DFT results

r2SCAN+rVV10 gives LiTlReBr6 in P-31c an in-plane electron effective mass m*$_{ab}$ of 4.9 m₀ and a conduction-band effective mass along c of 6.1 m₀.

r2SCAN+rVV10 gives Bi$_{2}$CaSe$_{4}$ in R-3m an average net Bader charge per Ca atom of 1.48 e, an average net Bader charge per Bi atom of 1.14 e and an average net Bader charge per Se atom of -0.94 e.

r2SCAN+rVV10 predicts that Cu$_{2}$KIBrCl in P2$_{1}$/m has a ΔH$_{f}$ of -0.9 eV atom⁻¹.

r2SCAN gives tetranickel nitride in Pm-3m a closest Ni–N contact distance of 1.85 Å and a nearest-neighbour spacing d(Ni–Ni) of 2.62 Å.

r2SCAN+rVV10 predicts that ThY$_{3}$Rb$_{3}$Te$_{8}$ in R-3m has an occupation n_4p per Rb atom of 6.0, a barycentre of the filled part of the Rb 4p band referenced to the valence band edge E$_{v}$ of -11.06 eV, an occupation n_4d per Y atom of 1.8, an occupation n_6d per Th atom of 2.4, an occupation n_5f per Th atom of 0.6 and a barycentre of the filled part of the Th 5f band referenced to the valence band edge E$_{v}$ of -0.89 eV.

r2SCAN predicts that Ru$_{6}$V$_{5}$As in Immm has an elastic modulus c$_{11}$ of 387 GPa, an elastic modulus c$_{12}$ of 189 GPa, an elastic modulus c$_{13}$ of 180 GPa, an elastic modulus c$_{22}$ of 336 GPa, an elastic modulus c$_{23}$ of 221 GPa and an elastic modulus c$_{33}$ of 384 GPa.

HSE06 predicts that BiBO3 in R3m has a computed energy gap of 4.5 eV.

r2SCAN predicts that Y$_{2}$GeP in Cmcm has an average net Bader charge per Y atom of 1.71 e, an average net Bader charge per Ge atom of -1.44 e and an average net Bader charge per P atom of -1.97 e.